Simulation summary

Task: estimate the MVS result for TeSe in P212121 (remark: doubtful).
Answer: N(E) within ~0.4 eV of EF 0.353 states/eV per atom

Task: estimate the hybrid DFT (HSE06) result for the point defect Mo_Zr (site 1 of 2) in HfZr2TiN4 in P4mm (site fraction 1/8).
Answer: N(E) within ~0.4 eV of EF 0.274 states/eV per atom

Q: What does SG4 give for a (11-20) slab of NiAuSnSb (~10 Å thick, indexed on the ordered crystal's axes, outermost Sn replaced by In)?
A: The work function is 4.41 eV.

Task: estimate the r²SCAN+SOC result for Sr2Au3Zn4Al in C222.
Answer: N(E) within ~0.4 eV of EF 0.417 states/eV per atom